BaMg5Au2 in Immm by vdW-DF-C09 → electronic density of states near the Fermi level (within about 0.2 eV) 0.572 states/eV per atom